Calculated properties

We ran transition-state theory on rev-vdW-DF2//r2SCAN+rVV10 on bis(acetylacetonato)dicarbonylruthenium adsorbed on a full inhibitor layer of (dimethylamino)trimethylsilane (bound by SiMe3(NMe2) + H* → SiC3H9* + C2H7N; 2.8 per nm²) on amorphous SiO2 with 4.1 OH per 100 Å² of surface (1.45 nm² periodic slab, gas held at 10 Pa) (remark: not checked against measurements; one patch of a glass that a learned potential made; the slab has a lower form; with estimated vibrations) and found that its log10(equilibrium coverage) of the molecularly adsorbed species at 250 °C, as a fraction of sites and with reactions neglected is -8.6.
When LuNiSn4 [Cmmm] (r2SCAN structure, axes a < c < b) is calculated with PBEsol + Boltzmann transport with a constant mean free path (remark: the same calculation in r2SCAN missed its lab check; a component's sign depends on the scattering that is assumed; so anisotropic that a polycrystal's value can lie far from the mean), the weak-field ordinary Hall coefficient at 295 K with the magnetic field along the a axis is -2.95 ×10⁻¹⁰ m³/C, the ordinary RH (B ∥ b, B → 0, 295 K) is -0.400 ×10⁻¹⁰ m³/C, the ordinary weak-field Hall coefficient at 295 K with the field along the c axis (negative for electron-like carriers) is 0.569 ×10⁻¹⁰ m³/C and the low-field ordinary Hall constant at 295 K, averaged over field directions (positive if hole-like) is -0.926 ×10⁻¹⁰ m³/C.
When an In atom (bonded to 6 O; to 5 O without the defect; 2.93 Å from the defect) at an O vacancy (charge +2; the missing O was bonded to 2 In and 2 Zn; nearest metals Zn at 1.8 Å, In at 2.3 Å, Zn at 2.9 Å, In at 2.9 Å and Zn at 3.2 Å) in amorphous In-Ga-Zn-O (In:Ga:Zn = 2:1:2) is calculated with HSE06 on r2SCAN geometries (remark: such values missed their lab check, which had only other elements; a learned potential made the glass), the QCC C_Q for In-115 is 243 MHz.
We ran PBEsol ΔSCF on r2SCAN+rVV10 geometries on a W atom (in C4O4W; bonded to 4 C, and to 3 Ir of the surface) of the adsorbed product of the step W(CO)5* → W(CO)4* + CO* (earlier: W(CO)6 dissociates at its bond to CO) on bare Ir(111) slab (adsorption density 0.98 nm⁻²) (remark: its lab check passed, but had no case like this; its calibration, in a metal, may not carry over; the product may have lower forms; less sure for a transition metal in a compound) and found that its W 4f7/2 binding energy (referenced to the Fermi level, calibrated to one measured line) is 30.94 eV.